acetylacetonate release SiCl2OC(CH3)(CHC(CH3)(O))* → acac* + SiCl2* on mixed Co/Si-terminated CoSi(100), acac: acetylacetonate | rev-vdW-DF2 | O–Si distance in the transition state, breaking bond: 2.38 angstrom | TS imaginary mode frequency with a frozen slab (absolute value): 17 cm^-1 | net charge on the adsorbate at the saddle point (Bader partitioning): -1.32 e | ZPE correction to the forward barrier: -0.06 eV
beta-silicon nitride, palladium-on-silicon substitution, total magnetic moment 2 μB for q = -2 and 1 μB for q = -3 | r²SCAN (remark: one vibration describes it poorly; such values missed their lab check) | HR factor, q = -2, starting at the q = -3 geometry: 59 | effective phonon energy ħΩ in charge state -2, along the -2/-3 configuration coordinate: 24 meV | HR factor, q = -3, starting at the q = -2 geometry: 25 | effective phonon energy ħΩ in charge state -3, along the -2/-3 configuration coordinate: 30 meV | free-to-bound emission linewidth at 0 K (electron capture in charge state -2): 0.40 eV | emission linewidth at 0 K for hole capture by the -3 charge state: 0.47 eV
bimolecular gas-phase exchange SiBr4 + AlH(CH3)2 → SiHBr3 + Al(CH3)2Br | ωB97M-V//ωB97X-D3(BJ) (remark: not checked against measurements) | ΔH_rxn at 298 K: -91.2 kJ/mol | ΔG_r at 1 bar and 100 °C: -97.3 kJ/mol | ΔG_r at 1 bar and 200 °C: -99.1 kJ/mol | ΔG_r at 1 bar and 300 °C: -100.9 kJ/mol | ΔG_r at 1 bar and 400 °C: -102.7 kJ/mol
splitting of Ti(CH3)F3* into TiF3* and CH3* on Al-terminated γ-TiAl(110) | harmonic transition-state theory on RPBE//rev-vdW-DF2 | log10 of the rate constant of the forward reaction in s⁻¹ at 200 °C: 3.7 | log10 of the rate constant of the forward reaction in s⁻¹ at 300 °C: 5.5 | log10 of the rate constant of the forward reaction in s⁻¹ at 400 °C: 6.7
purple plague (Fm-3m), slip by 1/2[1-10] on the (110) plane, cut between adjacent atomic planes with a spacing of 2.13 Å | r²SCAN | modulus of the Burgers vector for this slip: 4.251 angstrom
gas-phase ion-pair formation e⁻ + IrCp(CO)(PH3) → IrCp(CO)⁻ + PH3⁺ + e⁻ | r2SCAN-D4//ωB97X-D3(BJ) (remark: not checked against measurements) | thermodynamic threshold energy at 0 K: 10.52 eV
the gas-phase dissociative electron attachment e⁻ + SnCl3(NEt2) → SnCl3⁻ + NEt2 | r2SCAN-D4//ωB97X-D3(BJ) (remark: not checked against measurements) | thermodynamic threshold energy at 0 K: -1.76 eV
O vacancy occupied by a single H atom in amorphous In-Ga-Zn-O (In:Ga:Zn = 2:1:1), site-averaged | HISS (remark: a learned potential made the glass; not checked against measurements; leaves out levels buried in the valence band, so may be too shallow; some of its traps are shallow in r2SCAN, and may ionise in a larger cell) | filled Kohn-Sham defect level relative to the conduction band minimum, charge -1: -1.23 eV
the gas-phase dissociative electron attachment e⁻ + GaBr3(NHMe2) → GaBr2(NHMe2)⁻ + Br | r2SCAN-D4//ωB97X-D3(BJ) (remark: not checked against measurements) | thermodynamic threshold energy at 0 K: 1.56 eV
4H-silicon carbide, vacancy-boron pair (v_{C}–B_{Si}), 4H polytype, charge 0, spin 1/2, on the hexagonal site of C and the quasi-cubic site of Si, about Cs symmetry, nucleus: Si with 4 C at 1.88 Å, 3.04 Å from the atom with the most spin, mean of 2 alike | PBEsol on HSE06 geometries (remark: the isotropic part lacks core polarization) | isotropic hyperfine interaction with the ²⁹Si nucleus: -25.2 MHz | anisotropic part b of the silicon-29 hyperfine interaction (where A∥ = a + 2b): -1.97 MHz
indium phosphide, interstitial hydrogen atom, -1 charge state, 1 × 10²⁰ defects per cm³, at 300 K within the relaxation time approximation, excluding scattering by free carriers | HSE06 (partly with r2SCAN force constants) + T-matrix and Boltzmann transport (remark: the same calculation in r2SCAN missed its lab check on dopants that give free carriers; the defect's scattering is probably a little low; rough, as an atom is too loosely held to be harmonic; rough, as it relaxed to another structure than r2SCAN's; that move may be an artifact of one k-point) | ν at 50% cumulative κ_L: 1.9 THz | phonon mean free path at 50% cumulative thermal conductivity: 170 nm
I atom transfer from adsorbed TaI2 to the Al-terminated Al3Ta(110) surface, leaving TaI* | optB88-vdW//rev-vdW-DF2 (remark: this method puts whole depositions too far uphill) | reaction energy relative to isolated adsorbed species, without coadsorbate interactions: 0.50 eV
[SnCl2(OH)]⁻(aq), trigonal pyramidal, S = 0 | B3LYP-D4/C-PCM with no outer waters | O–H bond length for the most positively charged H: 0.971 angstrom | zero point energy E_ZP: 35.0 kJ/mol | ligancy of Sn: 3
dehydrated amorphous SiO2 with strained, exposed Si sites and 1.4 free OH/nm², surface Si atom (bonded to 4 O, and to O of the adsorbate; 1.0 Å below the adsorbate-free surface's top heavy atom) beside intact adsorbed AlMe2(OiPr), surface coverage 0.69 nm⁻² | r2SCAN on r2SCAN+rVV10 geometries (remark: one small patch, and a learned potential made the glass; the surface is metastable, as it has a lower form; at best metastable, as a reacted form is lower) | Bader charge on Si in the ground state: 3.23 e | Si Bader charge (core-hole state, incl. hole charge): 3.37 e
stack of MoSe2, WSe2 and WSe2 (bottom to top) in AbA BcB CaC stacking, site order bottom to top, uppercase = anion, coherently strained layers | rev-vdW-DF2 (remark: not checked against measurements) | interlayer distance between the facing atomic planes of layers 1 and 2 from the bottom: 3.170 angstrom | interlayer distance between the facing atomic planes of layers 2 and 3 from the bottom: 3.184 angstrom
bare Ru(0001) surface relative to amorphous TiO2 with 4.1 OH nm⁻², initial uptake of tricarbonyl(trimethylenemethane)ruthenium after the inhibitor 3-hexyne (100 Pa; a layer with a one-molecule gap in each cell wherever it stays), P_prec = 10 Pa | transition-state theory on rev-vdW-DF2//r2SCAN+rVV10 (no better than guessing on published processes) (remark: this method missed its lab check on sticking probabilities; first steps on ideal surfaces, not a film's selectivity; one patch of a glass that a learned potential made; this approach missed its lab check on selectivity; uptake on Ru(0001) is rough; uptake on TiO2 is rough) | log10 of the ratio of the uptake rate on Ru(0001) to that on TiO2 at 150 °C: -5.8 | log10 of the ratio of the uptake rate on Ru(0001) to that on TiO2 at 250 °C: -4.2
Al2SiO5 in the amorphous state, reaction Al-O + H2O → Al-OH + H-O of one molecule with one Al-O bond, single typical site: bond length 1.81 Å, Al under attack with 4 O neighbors, departing O with 3 Al neighbors and angles to the bond of 110° and 115° | r2SCAN+rVV10 (remark: barely checked against measurements; a learned potential made the glass; other bonds change too; probably about 0.2 eV too low, to judge by coupled cluster on molecules; the search is unsure in glasses with a metal; the attacked bond doesn't fully break) | saddle-point energy (isolated molecule + pristine glass taken as zero): 1.58 eV
an isolated pair of neutral Sb and Cs atoms, lowest electronic state found, head-on collision, by centre-of-mass energy | scalar-relativistic LDA (remark: not checked against measurements) | r_min(E = 1 eV): 2.340 angstrom | r_min(E = 3 eV): 2.171 angstrom | r_min(E = 10 eV): 1.913 angstrom | r_min(E = 30 eV): 1.634 angstrom | r_min(E = 100 eV): 1.302 angstrom | r_min(E = 300 eV): 1.017 angstrom
the reaction TiCl4(g) + 1/2 Si2Cl6(g) + 7/2 H2(g) → TiSi(s) + 7 HCl(g) | ωB97M(2) with measured sublimation enthalpies and rev-vdW-DF2's formation energy of the solid (remark: the same calculation in ωB97M-V missed its lab check) | reaction enthalpy ΔH at T = 298 K: 4.64 eV
breaking of the Si-O bond in a cluster model of SiO2, Si(OSiH3)2F-OSiH3, on reaction with OH⁻ in the aqueous phase, explicit solvation by 3 further H2O, 1 mol dm⁻³ etchant, by an associative mechanism | ωB97M-V/SMD//B3LYP-D4 (remark: this method missed its lab check; the change with temperature is unreliable) | maximum Gibbs energy rise from the reactants or any minimum to a later transition state at 80 °C: 53.3 kJ/mol | log10 of the Eyring rate constant per bond (s⁻¹) at 80 °C and 1 M etchant: 5.0
gas-phase ion-pair formation e⁻ + BBr3(thf) → BBr2(thf)⁺ + Br⁻ + e⁻, thf: tetrahydrofuran | ωB97M-V//ωB97X-D3(BJ) (remark: not checked against measurements) | thermodynamic threshold energy at 0 K: 5.81 eV
In dangling bond with two P and one O back bonds near the interface between HfO2 and In-terminated InP(001), 0.9 Å into the InP from interface 2, the lower cation-terminated (001) face of InP against HfO2, total charge +1, reaction: In-H + H in a bond of the channel → bare In + H2 | r2SCAN + harmonic transition-state theory (remark: one path at one site in one model; the bonds that change differ from those named; the reactants have a lower arrangement; only H's modes are counted; no tunnelling; not checked against measurements) | H/D KIE for the forward step at 125 °C: 2.4 | H/D KIE for the forward step at 400 °C: 1.8
B-tantalum pentoxide, chromium-on-tantalum substitution | G0W0 from r2SCAN + r2SCAN relaxation energies (remark: less sure for a partly filled d or f shell; the host's gap is unsure; not converged with the cell's size; not checked against measurements) | (+/0) charge transition level above the VBM: 1.50 eV
amorphous Ga-Zn-O with Ga:Zn = 1:2, Ga atom (neighbours O at 1.81, 1.86, 1.88 and 1.91 Å; nearest metal Zn at 2.84 Å; 4.48 Å from the defect) at an O vacancy (charge +1; the missing O was bonded to 2 Ga and 1 Zn; nearest metals Ga at 1.7 Å, Zn at 1.9 Å, Zn at 2.5 Å, Ga at 3.2 Å and Zn at 3.6 Å) | r²SCAN (remark: a learned potential made the glass; this form is never the stable one in HSE06) | s-projected atomic spin population (PAW sphere): 0.002 electrons | n_p↑ − n_p↓ within the atomic PAW sphere: 0.002 electrons | net spin of d character in the atom's projector augmented-wave sphere: 0.001 electrons